DFT results

[r²SCAN on r²SCAN+rVV10 geometries] bare Si(100), with buckled dimers (p(2×2)), Cl atom (in Cl4Ta; bonded to Ta, and to Si of the surface) of reacted TaCl5 (split into Cl4Ta (on Si) and Cl (on Si)), coverage 0.85 per nm² (remark: other products may be lower): Bader charge of Cl (ground state) = -0.71 e, Bader charge of Cl (with the core hole, counting its charge) = -0.06 e, adsorbate's gain of Bader electrons with the core hole (which overstates the charge transfer) = 0.31
[r²SCAN on r²SCAN+rVV10 geometries] clean RuAl(110) surface, Cl atom (bonded to Al and 2 Ru of the surface) of reacted ClF3 (split into Cl (on Al and Ru), F (on Al and Ru) and 2 × F (on Al)), coverage 1.00 × 10¹⁴ cm⁻² (remark: other products may be lower): Bader charge of Cl (ground state) = -0.65 e, Bader charge of Cl (with the core hole, counting its charge) = -0.11 e, adsorbate's gain of Bader electrons with the core hole (which overstates the charge transfer) = 0.48
[r²SCAN on r²SCAN+rVV10 geometries] non-crystalline HfO2 carrying 6.7 OH per nm² of surface, Cl atom (in ClF, which has no bond to the surface; bonded to F) of reacted ClF3 (split into ClF (with no bond to the surface) and 2 × F (on Hf)), coverage 0.84 × 10¹⁴ cm⁻² (remark: one small patch, and a learned potential made the glass; other products may be lower): Bader charge of Cl (ground state) = 0.36 e
[r²SCAN on r²SCAN+rVV10 geometries] bare Ru(0001), Cl atom (bonded to Zr, and to 2 Ru of the surface; one of 2 alike) of intact adsorbed ZrCl4, coverage 0.99 per nm²: Bader charge of Cl (ground state) = -0.60 e, Bader charge of Cl (with the core hole, counting its charge) = -0.07 e, adsorbate's gain of Bader electrons with the core hole (which overstates the charge transfer) = 0.60, range of the initial-state Cl 2p3/2 shifts over the like atoms (highest less lowest) = 0.09 eV
[r²SCAN on r²SCAN+rVV10 geometries] hydroxylated α-cristobalite SiO2(101) (single silanols, 4.9 OH/nm²), Cl atom (in Cl2Si; bonded to Si; one of 2 alike) of reacted SiCl2 (turned into Cl2HOSi (with OH from the slab, on Si)), coverage 0.61 × 10¹⁴ cm⁻² (remark: other products may be lower): Bader charge of Cl (ground state) = -0.74 e, Bader charge of Cl (with the core hole, counting its charge) = 0.03 e, adsorbate's gain of Bader electrons with the core hole (which overstates the charge transfer) = 0.52, range of the initial-state Cl 2p3/2 shifts over the like atoms (highest less lowest) = 0.09 eV
[r²SCAN on r²SCAN+rVV10 geometries] clean Rh(111) surface, Cl atom (bonded to 3 Rh of the surface; one of 2 alike) of reacted Cl2 (split into 2 × Cl (on Rh)), coverage 1.01 × 10¹⁴ cm⁻² (remark: other products may be lower): Bader charge of Cl (ground state) = -0.40 e, Bader charge of Cl (with the core hole, counting its charge) = -0.01 e, adsorbate's gain of Bader electrons with the core hole (which overstates the charge transfer) = 0.64
[r²SCAN on r²SCAN+rVV10 geometries] clean Ir(111) surface, Cl atom (bonded to Ta) of intact adsorbed TaCl5, coverage 0.98 × 10¹⁴ cm⁻² (remark: a charge-transfer final state, so the main line may lie higher): Bader charge of Cl (with the core hole, counting its charge) = 0.04 e, adsorbate's gain of Bader electrons with the core hole (which overstates the charge transfer) = 0.84
[r²SCAN on r²SCAN+rVV10 geometries] hydroxyl-covered (0001) face of alpha-Al2O3 bearing 15.3 bridged OH groups per square nanometre, Cl atom (bonded to Mo; accepting an H bond from O) of intact adsorbed MoOCl4, coverage 0.73 × 10¹⁴ cm⁻² (remark: a bond of the surface opens; less sure, as electrons probably drifted into a level that the hole pulls down): Bader charge of Cl (with the core hole, counting its charge) = 0.04 e, adsorbate's gain of Bader electrons with the core hole (which overstates the charge transfer) = 0.20
[r²SCAN on r²SCAN+rVV10 geometries] (110) surface of molybdenum with a 2×1 superstructure of oxygen in threefold hollows at half-monolayer coverage, Cl atom (bonded to Mo, and to 2 Mo of the surface; one of 2 alike) of intact adsorbed MoCl5, coverage 0.89 × 10¹⁴ cm⁻² (remark: partly dissociated, with a bond stretched by over 18%; at best metastable, as a reacted form is lower): Bader charge of Cl (ground state) = -0.59 e, Bader charge of Cl (with the core hole, counting its charge) = -0.06 e, adsorbate's gain of Bader electrons with the core hole (which overstates the charge transfer) = 0.60, range of the initial-state Cl 2p3/2 shifts over the like atoms (highest less lowest) = 0.23 eV
[r²SCAN on r²SCAN+rVV10 geometries] amorphous InGaZnO4 with 6.9 OH per nm², Cl atom (in ClHSi; bonded to Si; accepting an H bond from O) of the adsorbed product of the step O-H* + O-SiHCl2* → (O)2SiHCl* + HCl (earlier: SiHCl3 binds at O-H and loses Cl as HCl), coverage 0.86 per nm² (remark: one small patch, and a learned potential made the glass; the surface is metastable, as it has a lower form; the product may have lower forms): Bader charge of Cl (ground state) = -0.79 e, Bader charge of Cl (with the core hole, counting its charge) = -0.01 e, adsorbate's gain of Bader electrons with the core hole (which overstates the charge transfer) = 0.18
[r²SCAN on r²SCAN+rVV10 geometries] amorphous Si3N4 with NH2 and NH surface densities of 4.3 and 4.3 nm⁻², respectively, Cl atom (bonded to Si; accepting an H bond from N; Cl-Si 2.21 Å) of intact adsorbed SiHCl3, coverage 0.86 × 10¹⁴ cm⁻² (remark: one small patch, and a learned potential made the glass; the surface is metastable, as it has a lower form): Bader charge of Cl (ground state) = -0.76 e, Bader charge of Cl (with the core hole, counting its charge) = 0.00 e, adsorbate's gain of Bader electrons with the core hole (which overstates the charge transfer) = 0.13